Simulation summary

* theta-aluminum oxide (No. 12), pair made of silicon substituting for aluminum and magnesium substituting for aluminum, charge +1, spin 1/2, on the Al site with 4 O at a mean 1.77 Å and the Al site with 6 O at a mean 1.93 Å, about C1 symmetry, nucleus: O with 3 Al at 1.76 to 1.89 Å, 2.96 Å from the atom with the most spin: PBEsol on HSE06 geometries (remark: HSE06, which gave the structure, may spread the hole too far) ¹⁷O isotropic hyperfine coupling constant -4.53 MHz, ¹⁷O anisotropic HFCC A_aniso (A∥ = A_iso + 2A_aniso) -8.77 MHz, ¹⁷O nuclear quadrupole coupling e²Qq/h 1.85 MHz, atomic spin population (Voronoi partitioning) 0.055 electrons
* HfZrO4 (Pc), N on O's site next to Ta on Hf's site, polar orthorhombic phase, Hf and Zr in alternate (001) planes, charge +1, spin 1/2, on the O site with 2 Hf and 1 Zr at a mean 2.11 Å, about C1 symmetry, nucleus: O with 1 Ta at 2.15 Å, 2 Zr at 2.17 to 2.31 Å, 1 Hf at 2.18 Å and 1 O at 2.46 Å, 2.63 Å from the atom with the most spin: PBEsol on HSE06 geometries (remark: this charge is never the stable one) ¹⁷O isotropic hyperfine coupling constant -14.8 MHz, ¹⁷O anisotropic HFCC A_aniso (A∥ = A_iso + 2A_aniso) -8.31 MHz, ¹⁷O nuclear quadrupole coupling e²Qq/h -2.48 MHz, atomic spin population (Voronoi partitioning) 0.052 electrons
* monoclinic zirconium dioxide (No. 14), mercury substituting for zirconium, charge -1, spin 1/2, about C1 symmetry, nucleus: O with 2 Zr at 2.01 to 2.10 Å and 1 Hg at 2.12 Å, 2.69 Å from the atom with the most spin: PBEsol on HSE06 geometries (remark: this charge is never the stable one) ¹⁷O isotropic hyperfine coupling constant -38.9 MHz, ¹⁷O anisotropic HFCC A_aniso (A∥ = A_iso + 2A_aniso) -28.7 MHz, ¹⁷O nuclear quadrupole coupling e²Qq/h -5.12 MHz, atomic spin population (Voronoi partitioning) 0.179 electrons
* monoclinic hafnia (No. 14), interstitial iridium, charge +2, spin 1/2, about Ci symmetry, nucleus: O with 4 Hf at 2.19 to 2.28 Å, 2.64 Å from the atom with the most spin, mean of 2 alike: PBEsol on HSE06 geometries ¹⁷O isotropic hyperfine coupling constant -45.9 MHz, ¹⁷O anisotropic HFCC A_aniso (A∥ = A_iso + 2A_aniso) -15.3 MHz, atomic spin population (Voronoi partitioning) 0.105 electrons
* α-quartz SiO2 (P3221), Mg on Si's site next to interstitial Li, charge 0, spin 1/2, about C1 symmetry, nucleus: O with 1 Si at 1.67 Å and 1 Mg at 1.99 Å, with the most spin: DD-PBE0 on HSE06 geometries ¹⁷O isotropic hyperfine coupling constant -54.8 MHz, ¹⁷O anisotropic HFCC A_aniso (A∥ = A_iso + 2A_aniso) -137 MHz, ¹⁷O nuclear quadrupole coupling e²Qq/h -15.9 MHz, atomic spin population (Voronoi partitioning) 0.933 electrons
* beta-Ga2O3 (C2/m), Ge on Ga's site next to Mg on Ga's site, charge +1, spin 1/2, on the Ga site with 4 O at a mean 1.84 Å and the Ga site with 6 O at a mean 2.00 Å, about C1 symmetry, nucleus: O with 2 Ga at 1.90 Å and 1 Mg at 2.10 Å, with the most spin: r2SCAN on HSE06 geometries (remark: in a test radical the isotropic part was over 25% off the all-electron value) ¹⁷O isotropic hyperfine coupling constant -91.1 MHz, ¹⁷O anisotropic HFCC A_aniso (A∥ = A_iso + 2A_aniso) -81.5 MHz
* tetragonal STO, palladium substituting for titanium, charge -2, spin 1, about Ci symmetry, nucleus: O with 1 Ti at 1.80 Å, 1 Pd at 2.12 Å and 4 Sr at 2.64 to 2.89 Å, 2.12 Å from the atom with the most spin, mean of 6 alike: DD-PBE0 on HSE06 geometries (remark: some of the distortion may be the host's own) ¹⁷O isotropic hyperfine coupling constant -42.8 MHz, ¹⁷O anisotropic HFCC A_aniso (A∥ = A_iso + 2A_aniso) -6.68 MHz, ¹⁷O nuclear quadrupole coupling e²Qq/h -1.87 MHz, atomic spin population (Voronoi partitioning) 0.080 electrons
* rutile (titanium dioxide), rhodium substituting for titanium, charge +2, spin 3/2, about C2 symmetry, nucleus: O with 3 Ti at 1.95 to 1.98 Å, 3.53 Å from the atom with the most spin, mean of 4 alike: PBEsol on HSE06 geometries (remark: the ground state is unsure) ¹⁷O isotropic hyperfine coupling constant -1.03 MHz, ¹⁷O anisotropic HFCC A_aniso (A∥ = A_iso + 2A_aniso) -0.67 MHz, ¹⁷O nuclear quadrupole coupling e²Qq/h 1.15 MHz, atomic spin population (Voronoi partitioning) 0.022 electrons
* B1 magnesium oxide, osmium substituting for magnesium, charge +2, spin 1, about D4h symmetry, nucleus: O with 6 Mg at 2.05 to 2.13 Å, 4.68 Å from the atom with the most spin, mean of 16 alike: hybrid DFT (HSE06) ¹⁷O isotropic hyperfine coupling constant -0.21 MHz, ¹⁷O anisotropic HFCC A_aniso (A∥ = A_iso + 2A_aniso) -0.18 MHz, ¹⁷O nuclear quadrupole coupling e²Qq/h -0.22 MHz, asymmetry parameter of the electric-field-gradient (EFG) tensor 0.50, atomic spin population (Voronoi partitioning) 0.001 electrons, Np↑ − Np↓ in the atom's PAW sphere 0.001 electrons